the 180° domain wall on (10-10) in wurtzite GaN, the zigzag inversion boundary IDB*, at +1% biaxial strain across the polar axis by HSE06 on r2SCAN+rVV10 geometries (remark: not checked against measurements; small changes of the gap are unreliable) → theoretical E_gap (of a single domain, on the supercell's k-mesh) 3.1 eV, theoretical E_gap (with the walls, on the supercell's k-mesh) 3.1 eV, valence-band offset relative to a single domain 0.05 eV, conduction band edge relative to a single domain's 0.02 eV
In_5 cluster on α-cristobalite SiO2(101) with 4.9 single silanols per nm², lowest form found, unreacted with the surface by rev-vdW-DF2 (remark: the same calculation in r2SCAN+rVV10 missed its lab check; a larger cell may hold a lower, longer shape) → adatom detachment energy (one atom, final state an isolated adatom) 1.28 eV
one molybdenum atom incorporated in delta-phase Ni2Si at the nickel lattice site 3.8 Å below the (100) surface terminated by nickel, axes b < a < c by rev-vdW-DF2 (remark: this method missed its lab check on pure metals; the clean slab may be magnetic) → E_f(Mo_Ni) vs. solid Mo and FM bulk Ni 1.39 eV
aqueous Si-N acid hydrolysis of Si(OH)3-N(SiH3)2 (SiN cluster model) with H3O⁺, 3 further explicit waters, etchant at 1 mol/L, associative path by r2SCAN-D4/SMD//B3LYP-D4 (remark: this method missed its lab check; the change with temperature is unreliable; ωB97M-V's Si-N barriers are far below those from measured etch rates) → base-10 logarithm of the per-bond Eyring rate in s⁻¹ at 80 °C and an etchant concentration of 1 mol L⁻¹ 0.5, base-10 logarithm of the per-bond Eyring rate in s⁻¹ at 160 °C and an etchant concentration of 1 mol L⁻¹ 0.9
F-decorated O vacancy near the interface of amorphous HfO2 on amorphous In3GaZn2O8, 0.0 Å into the amorphous HfO2 from interface 2 by HSE (remark: one site in one model; shallow levels aren't counted) → lowest-formation-energy charge state across the whole amorphous In3GaZn2O8 band gap 1 e
RhF5 on Rh(111) by RPBE//rev-vdW-DF2 (remark: the same calculation in rev-vdW-DF2 missed its lab check) → adsorption energy (negative values indicate binding) -3.22 eV, formation energy (reference species: Rh(s), HF(g), H2(g)) 3.17 eV
vacuum-separated HfO2 (101) slab containing 6 cation planes and constructed from the non-centrosymmetric orthorhombic structure (space group Pca2_1), polar axis c, with 1 × (OH⁻ added on the positive face and H⁺ added on the negative face) per 36 Å² cell by HSE06 on r2SCAN+rVV10 geometries (remark: not checked against measurements; sensitive to the arrangement of H; the k-mesh can miss a band edge) → ionisation energy E_I on the P+ side 6.94 eV, IP (P⁻ surface) 6.76 eV, electron affinity (positive polarization face) 1.64 eV, E_vac − E_CBM at the negative polar face 1.46 eV, theoretical E_gap (counting any surface states) 5.3 eV
Al (354) (Fm-3m), unreconstructed, vicinal to (111) by r2SCAN+rVV10 on rescaled PBEsol geometries (remark: not checked against measurements) → work function φ 4.2 eV; vs experiment: Al (Fm-3m): work function 4.1 eV (typical value)
F-doped silicon oxide (SiOF) with 7 at.% F (amorphous Si36F8O68 model), reaction Si-O + NH3 → Si-NH2 + H-O of one molecule with one Si-O bond, mean over 3 typical bonds by rev-vdW-DF2 on r2SCAN+rVV10 geometries (remark: the same calculation in r2SCAN+rVV10 missed its lab check on reaction energies; the glass is a bond-switching model) → reaction energy ΔE referenced to the isolated molecule and the bare glass, negative if favorable 0.79 eV
β-Si3N4(0001) surface terminated with 6.0 NH2 and 6.0 NH per nm², band of the C-H stretch of CH3 bonded to N (mixed with the symmetric C-H stretch of CH3 bonded to N; the 3rd highest in wavenumber of 3 such; 2 modes per cell) at the reacting site after the step N-H* + HfCp(NMe2)3 → N-Hf(C5H5)(NMe2)2* + HNMe2, 1.5 nm² cell by r2SCAN+rVV10 (remark: such values missed their lab check in r2SCAN+rVV10; the product may have lower forms) → intensity-weighted harmonic frequency ΣI_iω_i/ΣI_i 2919 cm^-1, Morse-corrected vibrational frequency 2790 cm^-1, harmonic wavenumber with deuterium substituted for hydrogen 2101 cm^-1
Y-Cu-In compound Y2Cu2In (P4/mbm), r2SCAN structure by r2SCAN + spin-orbit coupling → specific Sharvin conductance, (001) plane 0.648 ×10¹⁵ S/m², specific Sharvin conductance, (100) plane 0.445 ×10¹⁵ S/m², specific Sharvin conductance, (110) plane 0.422 ×10¹⁵ S/m², specific Sharvin conductance, (101) plane 0.658 ×10¹⁵ S/m², specific Sharvin conductance, (111) plane 0.642 ×10¹⁵ S/m²
titanium at the (11-24)[1-100] symmetric tilt grain boundary in hcp ruthenium, substituting on the most compressed Ru site, one solute atom per 0.65 nm² by r²SCAN (remark: this method missed its lab check) → E_seg relative to a substitutional site in bulk Ru (negative if bound) -0.11 eV
reaction TaI5(g) + 13/4 SiH3CH3(g) → TaSi2(s) + 5/4 SiI4(g) + 13/4 H2(g) + 13/4 CH4(g) by rev-vdW-DF2 (remark: this method missed its lab check, putting depositions too far uphill) → E_elec(products) − E_elec(reactants) -2.55 eV, free energy of reaction, ΔG_r, at 200 °C and a partial pressure of 1 bar for each gas -4.08 eV, free energy of reaction, ΔG_r, at 300 °C and a partial pressure of 1 bar for each gas -4.40 eV, free energy of reaction, ΔG_r, at 400 °C and a partial pressure of 1 bar for each gas -4.72 eV
amorphous InGaZnO4 cooled from the melt at 3 K/ps, O vacancy (charge +1; the missing O was bonded to 1 In, 1 Ga and 2 Zn; nearest metals Ga at 1.8 Å, Zn at 1.9 Å, In at 2.5 Å, Zn at 2.8 Å and Ga at 3.6 Å) by HSE (remark: not checked against measurements; a learned potential made the glass; it may ionize in a larger cell) → E(q) − [E(q+1) + E(q−1)]/2 (positive means charge state q is never stable) 0.63 eV
bcc Mo, Pd_Mo center by GGA-PBEsol (remark: this method missed its lab check) → formation energy relative to the unstrained crystal at -1.5% hydrostatic volume strain -18 meV, formation energy relative to the unstrained crystal at +1.5% hydrostatic volume strain 14 meV, strain-induced change in formation energy, (110) biaxial strain of -2% -32 meV, strain-induced change in formation energy, (110) biaxial strain of +2% 10 meV, change in defect formation energy at -1% strain under uniaxial stress along [100] -12 meV, change in defect formation energy at +1% strain under uniaxial stress along [100] -2 meV
hydroxylated monoclinic ZrO2(-111) with 4.5 bridging OH nm⁻², tetrakis(dimethylamido)zirconium adsorbed on a full inhibitor layer of acetic acid (bound by AcOH + OH* → C2H3O2* + H2O; 4.5 per nm²), less one molecule per cell,, 1.33 nm² cell, gas at 10 Pa by transition-state theory on rev-vdW-DF2//r2SCAN+rVV10 (remark: not checked against measurements; with estimated vibrations) → log10 θ_eq of the intact molecule at 250 °C, neglecting reactions -10.6
aqueous cleavage of the Si-Si bond of SiH2-SiH2 in the ring SiH2(SiH2)3 (a cluster model of amorphous silicon) by HF, 3 further explicit waters, etchant at 1 mol/L, associative path by ωB97M-V/SMD//B3LYP-D4 (remark: this method missed its lab check) → ΔE_elec of the reactant complex vs. separated reactants -21.8 kJ mol⁻¹, electronic energy change from the isolated reactants to the first TS (silicon–fluorine bond formation and 2 hydrogen transfers) 20.2 kJ mol⁻¹, electronic energy of the first intermediate (adduct) relative to the separated reactants 19.2 kJ mol⁻¹, electronic energy of transition state 2, where the silicon–silicon bond breaks, relative to infinitely separated reactants 22.5 kJ mol⁻¹, electronic energy of the second intermediate (bond cleaved, new group on the central atom) relative to the separated reactants 13.5 kJ mol⁻¹, electronic energy change from the separate reactants to transition state 3 (2 hydrogen transfers) 13.1 kJ mol⁻¹
nickel silicide NiSi (Pnma), P_i center by r²SCAN (remark: not checked against measurements; a host atom left its site as it relaxed) → defect formation energy relative to the lowest-energy P site at the Ni-rich limit where a native defect becomes spontaneous 5.01 eV, defect formation energy relative to the lowest-energy P site at the Si-rich limit where a native defect becomes spontaneous 2.91 eV, formation energy relative to the most stable P site, at the midpoint of the chemical potential range 3.96 eV
cubic BAs (F-43m), interstitial Mg, charge +2, no free-carrier scattering, 1e20 defects/cm³ by r2SCAN + T-matrix and Boltzmann transport (remark: this method missed its lab check on dopants that give free carriers) → lattice thermal conductivity at 300 K with defect scattering from force-constant changes only (defect mass neglected) 183 W/m·K
gaseous GaF(OH)2, name: fluorodihydroxogallium by ωB97X-D3(BJ) → Hirshfeld partial charge on gallium 0.73 e, Hirshfeld partial charge on fluorine -0.32 e, Hirshfeld charge per hydroxo ligand -0.21 e
adsorbate-free TiN(100) paired with non-crystalline SiO2 bearing 4.1 OH per square nanometre, initial uptake of tricarbonyl(trimethylenemethane)ruthenium after the inhibitor 1-hexyne (100 Pa; a layer with a one-molecule gap in each cell wherever it stays), precursor at 10 Pa by transition-state theory on rev-vdW-DF2//r2SCAN+rVV10 (no better than guessing on published processes) (remark: this method missed its lab check on sticking probabilities; first steps on ideal surfaces, not a film's selectivity; one patch of a glass that a learned potential made; the limits are for a further step that takes 1 s or no time; the reference surface relaxed to a lower form; the slab has a lower form; this approach missed its lab check on selectivity; uptake on TiN(100) is rough) → lower bound of log10 of the TiN(100)-to-SiO2 uptake-rate ratio at 150 °C 2.6, lower bound of log10 of the TiN(100)-to-SiO2 uptake-rate ratio at 250 °C -12.1, lower bound of log10 of the TiN(100)-to-SiO2 uptake-rate ratio at 350 °C -2.2, upper bound of the log10 uptake-rate ratio of TiN(100) to SiO2 at 150 °C 7.3, upper bound of the log10 uptake-rate ratio of TiN(100) to SiO2 at 250 °C 3.3, upper bound of the log10 uptake-rate ratio of TiN(100) to SiO2 at 350 °C 8.5
clean InP (110), reaction Mg(C5H5)2(g) → MgC5H5* + C5H5* (dissociative adsorption; MgC5H5 goes to the P atom and C5H5 to the In atom) at two bonded surface atoms (bare In and bare P), 1.47 nm² cell by r2SCAN+rVV10 (remark: the saddle covers only part of the step; the saddle may be that of another motion) → ΔZPE‡ (transition state minus adsorbed state) -0.04 eV, zero-point correction to E_TS, with the separated reactants as the zero of energy -0.04 eV
gas-phase electron-impact dissociative ionization e + SiFCl2I → SiCl2I⁺ + F + 2e by r2SCAN-D4//ωB97X-D3(BJ) (remark: not checked against measurements) → 0 K thermochemical threshold energy 13.98 eV
reaction Mo(CH3NCH2)(N(CH3)2)* → Mo(N(CH3)2)* + CH3NCH2* on Mo/N-terminated β-Mo2N(001) by harmonic transition-state theory on rev-vdW-DF2 (remark: this method missed its lab check on barriers; the saddle has no imaginary mode on a rigid slab) → log10 of the forward rate coefficient in s⁻¹ at 200 °C -0.4, log10 of the forward rate coefficient in s⁻¹ at 300 °C 2.0, log10 of the forward rate coefficient in s⁻¹ at 400 °C 3.7, log10 k_b (s⁻¹ per site, unit coverages) at 300 °C 6.7